- surface reaction Ni(CH3N(CH3)CH2C(CH3)O)(ads) → Ni(ads) + CH3N(CH3)CH2C(CH3)O(ads) on Ni2Al3(10-11) (Al termination): RPBE//rev-vdW-DF2 (remark: the saddle has no imaginary mode on a rigid slab; an earlier saddle may be higher) activation energy from the adsorbed reactant 0.99 eV
- hydroxylated monoclinic HfO2(001) surface (7.6 bridging OH/nm²), C atom (in C2H5Zn; bonded to 2 H, C and Zn) of the adsorbed product of the step O-H* + ZnEt2 → O-ZnEt* + C2H6, at a coverage of 0.95/nm²: r2SCAN+rVV10 (remark: the product may have lower forms) shortest C–H bond 1.09 angstrom, longest C–H bond length 1.10 angstrom, C–C bond length 1.53 angstrom, interatomic distance between bonded C and Zn atoms 1.95 angstrom, height along the surface normal, measured from the adsorbate-free slab's topmost heavy atom 2.5 angstrom
- HfZrO4 (space group Pc), C on O's site next to a vacancy of O, polar orthorhombic phase, Hf and Zr in alternate (001) planes, charge +2, at a 3-fold site of O, C1 symmetry, local vibrational mode: the only one, an asymmetric Zr-C-Hf stretch: PBEsol at r2SCAN's lattice (remark: its lab check passed, but had no case like this; may lie within the host's longitudinal optical band) harmonic frequency ω 826 cm-1
- amorphous In-Zn oxide (In:Zn = 2:1), In atom (bonded to 6 O; 3.67 Å from the defect) at an O vacancy (charge +2; the missing O was bonded to 2 In and 2 Zn; nearest metals Zn at 2.1 Å, In at 2.4 Å, Zn at 2.5 Å, In at 2.7 Å and In at 3.2 Å): r²SCAN (remark: not checked against measurements; a learned potential made the glass; without the cell's charged background, about 0.2 eV higher per unit of positive charge; with the core hole its sign may differ) In 1s XPS binding energy shift (initial-state approximation) referenced to the mean of all In sites in the defect-free film -0.28 eV, initial-state In 1s core-level binding energy shift relative to the same atom in the defect-free structure 0.07 eV
- amorphous InGaZnO_x (In/Ga/Zn molar ratio 3/1/1), In atom (bonded to 5 O; 3.61 Å from the defect) at an O vacancy with one H 2.9 Å away (charge -1; as H on metal; the missing O was bonded to 2 In, 1 Ga and 1 Zn; the metals nearest to the vacant site are In at 1.4 Å, Ga at 1.7 Å, In at 2.5 Å, Zn at 2.5 Å and In at 3.6 Å): LAK on r2SCAN geometries (remark: such values missed their lab check, which had only other elements; a learned potential made the glass; metals trap two of the electrons, and in HSE06 such forms are almost never as stable as charge +1) C_Q(¹¹⁵In) -251 MHz
- amorphous InGaZnO_x (In/Ga/Zn molar ratio 1/3/2), O atom (bonded to 1 In, 1 Ga and 1 Zn; to 1 In, 1 Ga and 2 Zn without the defect; 2.94 Å from the defect) at an O vacancy holding one H (charge -1; as H on metal; the missing O was bonded to 2 Ga and 1 Zn; nearest metals Ga at 1.6 Å, Zn at 1.7 Å, Ga at 1.9 Å, Ga at 2.9 Å and Zn at 3.4 Å): r²SCAN (remark: not checked against measurements; a learned potential made the glass; it may ionize in a larger cell; metals trap two of the electrons, and in HSE06 such forms are almost never as stable as charge +1; without the cell's charged background, about 0.2 eV higher per unit of positive charge; with the core hole its sign may differ) O 1s XPS binding energy shift (initial-state approximation) referenced to the mean of all O sites in the defect-free film -0.16 eV, initial-state O 1s core-level binding energy shift relative to the same atom in the defect-free structure -0.28 eV
- adsorbed Co(CO)4 splitting into adsorbed Co(CO)3 and adsorbed CO on the Si-terminated (111) facet of CoSi2, precovered with 5.4 CH3 nm⁻², 1.12 nm² surface supercell: RPBE//rev-vdW-DF2 (remark: the surface itself rearranges; only an estimate, as no saddle converged) activation energy from the adsorbed reactant 0.39 eV
- F⁻-induced Si–Si bond scission in the silicon model cluster Si(OH)3–SiH(SiH3)2 in water, 1 M etchant, 3 more waters treated explicitly, associative channel: PBE0-D3(BJ)/SMD//B3LYP-D4 (remark: this method missed its lab check) ΔG of the product complex vs. separated reactants (25 °C) -56.0 kJ/mol
- amorphous In-Ga oxide (In:Ga = 1:2), Ga atom (bonded to 5 O; to 4 O without the defect; 3.72 Å from the defect) at an O vacancy with one H 2.3 Å away (charge -1; as H on metal; the missing O was bonded to 1 In and 3 Ga; the metals nearest to the vacant site are Ga at 1.6 Å, Ga at 1.7 Å, Ga at 2.3 Å, In at 2.7 Å and Ga at 3.3 Å): LAK on r2SCAN geometries (remark: such values missed their lab check; a learned potential made the glass; metals trap two of the electrons, and in HSE06 such forms are almost never as stable as charge +1) ⁷¹Ga quadrupolar coupling constant C_Q -7.2 MHz
- α-cristobalite SiO2(101) with 4.9 single silanols per nm², band of the rock of CH3 bonded to Si (the highest in wavenumber of 3 such; 3 modes per cell) at the reacting site before the step O-SiMe3* + Sn(NMe2)4 → O-Sn(NMe2)3* + SiMe3(NMe2) (earlier: SiMe3(NMe2) binds at O-H and loses NMe2 as HNMe2), 1.6 nm² cell: r2SCAN+rVV10 share of the assigned vibration in the band 68 %
- alpha-alumina, complex formed by a substitutional Hf impurity at the Al site and a substitutional Hf impurity at the Al site (Hf(Al)–Hf(Al)), charge +1, spin 1/2, about D3 symmetry, nucleus: Al with 6 O at 1.81 to 2.00 Å, 2.92 Å from the atom with the most spin, mean of 6 alike: HSE06 aluminum-27 nuclear quadrupole coupling eQV_zz/h 2.48 MHz, EFG asymmetry parameter η 0.71, site spin magnetisation (Voronoi-cell integration) 0.002 electrons, atomic d spin population ρ_d (PAW sphere) 0.001 electrons
- MgZnO2 (Pmc21) with Mo replacing 6.25% of the Zn atoms, i.e. 1.3×10²¹ Mo atoms per cm³, ordered alloy, periodic array of neutral dopants, at the undoped r2SCAN lattice, site symmetry 1, no spin-orbit coupling: LAK on r2SCAN geometries (remark: not checked against measurements; another form is close in energy, and other methods may prefer it; its carriers are neither clearly free nor bound) theoretical centre of gravity of the lowest majority-spin impurity band in the gap above the valence-band edge 1.89 eV, theoretical onset of the lowest majority-spin impurity band in the gap relative to E_VBM 1.80 eV, theoretical top of the lowest majority-spin impurity-derived gap band above E_v 1.99 eV, electron occupancy of the lowest spin-up (majority) impurity band in the gap 100 %, Mo-projected weight of the lowest spin-majority gap impurity band 79 %, weight on atoms neighboring Mo of the lowest majority-spin impurity band in the band gap 16 %
- Si-Br scission by OH⁻ (aq., Si(SiH3)3-Br cluster for post-halogen-etch Si), extra explicit H2O: 3, etchant: 1 mol/L, pathway: direct, no adduct: r2SCAN-D4/SMD//B3LYP-D4 (remark: this method missed its lab check; the change with temperature is unreliable; rough, as its top isn't a saddle) log10 of the pseudo-first-order Eyring rate constant per bond in s⁻¹ at 80 °C and 1 mol/L etchant 6.8
- adsorbate-free θ-phase TaN(0001) with Ta as the top layer, ordered monolayer of the phosphonic acid C18H39O3P (R-PO(OH)2 → RPO3H* + ½ H2, R = octadecyl): rev-vdW-DF2 (remark: this kind of calculation missed its lab check; at one density or more, a head's P has sunk onto the metal, so it's no plain phosphonate; at one density or more, a packing that reacted further is lower, so the layer may not last; at one density or more, a proton has passed between the heads, so the equation gives their average form) grafting density giving the lowest per-molecule energy (of 3.36, 3.84 and 4.48) 3.84 molecules/nm²
- cubic ordered Ga0.25Al0.75P (space group P-43m), substitutional Ca impurity at the Ga site (Ca(Ga)), atomically ordered alloy: r2SCAN with HSE06 band edges (remark: a further charge may be stable; this method missed its lab check) highest stable defect charge state 0.00 e, lower limit of the stable charge states -1 e
- InAs (space group F-43m) doped with 5.6×10²⁰ cm⁻³ Sb occupying 3.12% of the As sublattice, ordered neutral dopants, r2SCAN+rVV10 lattice parameters of the pristine host, spin-orbit coupling neglected: TASK on r2SCAN geometries (remark: not checked against measurements) free-carrier-to-dopant ratio n_free/N_dop (carriers in host bands) 0.00